Simulation summary

wurtzite ZnO (space group P63mc), Ag on Zn's site next to N on O's site, charge +1, spin 1/2, about Cs symmetry, nucleus: Zn with 4 O at 1.92 to 2.10 Å, 2.83 Å from the atom with the most spin, mean of 2 alike
functional: DD-PBE0 on HSE06 geometries
remark: this charge is never the stable one; the ground state is unsure
⁶⁷Zn quadrupolar coupling constant C$_{Q}$: 37.7 MHz
∫(ρ↑ − ρ↓) dV over the atom's Voronoi cell: 0.014 electrons